First-principles data

Calculations on rhombohedral Rb3Au3As2 (R-3m, rhombohedral) with r2SCAN+rVV10 yield a static dielectric constant ε0 of 12.0. With r2SCAN+rVV10, we obtain for monoclinic LiTaOCl4 (C2/m, monoclinic) a lowest optical phonon frequency of -52 cm⁻¹ and a highest Γ-point phonon frequency including LO–TO splitting of 782 cm⁻¹. Calculations on tetragonal CaF (P4/nmm, tetragonal) with r2SCAN meta-GGA yield a D_calc of 2.27 g/cm3, an E_hull (compound itself excluded from the hull) of 42 meV/atom, a cohesive energy per atom of 4.62 eV per atom and a DOS(EF) of 0.27 per eV per atom. With r2SCAN+rVV10, we obtain for triclinic Pb2SnF6 (P-1, triclinic) a net magnetization of 0.00 μB per atom. With r2SCAN meta-GGA, we obtain for cubic MgPd2Si (Fm-3m, cubic) an E_f of -0.60 eV per atom. Calculations on monoclinic Cs3H(SH)2 (C2/m, monoclinic) (gap: HSE06, wavelength: 589, thickness: 500) with an independent-particle absorption spectrum (r2SCAN+rVV10, shifted to HSE06's gap) yield a calculated offset of the absorption edge above Eg of 0.19 eV, a RI at 589 nm of 1.88 and a 589 nm birefringence of 0.114. Calculations on monoclinic TiNb3CuGe (C2, monoclinic) with DFT (PBEsol) yield a calculated energy gap of 0.00 eV. With r2SCAN meta-GGA, we obtain for orthorhombic Rb2ZnTiO4 (C2221, orthorhombic) a net magnetization of 0.00 μB per atom. Calculations on hexagonal Y2O2S (P-3m1) with r2SCAN+rVV10 yield a D_calc of 4.93 g/cm3, an E_hull (compound itself excluded from the hull) of -111 meV/atom and a cohesive energy per atom of 7.06 eV per atom. In experiments on it, the density is 4.9 g/cm³ (Tb-activated phosphor). With r2SCAN meta-GGA, we obtain for FeCo2P6 (Pnnm) a net magnetization of 0.00 μB per atom. With r2SCAN, of the electrons alone, we obtain for trigonal K2PtAs2S6 (P-3, trigonal) a refractive index of 2.593 and a birefringence of 0.892. With HSE06 hybrid DFT, we obtain for K2Ca(CO3)2 (R-3m) a calculated energy gap of 6.18 eV. With HSE06 hybrid DFT, we obtain for rhombohedral ZnBeP2Se6 (R3, rhombohedral) a calculated smallest direct gap of 2.60 eV. With r2SCAN meta-GGA, we obtain for TlIBr2 (R-3m) an electronic contribution to the dielectric constant from r2SCAN of 5.49. With DD-RSH-CAM with spin-orbit coupling, we obtain for orthorhombic InOI (Pmmn, orthorhombic) a calculated DD-RSH-CAM Eg(min. direct) − Eg(fundamental) of 0.13 eV. Calculations on orthorhombic Be2VN3 (Pna21, orthorhombic) with r2SCAN meta-GGA yield an E_f of -1.08 eV per atom.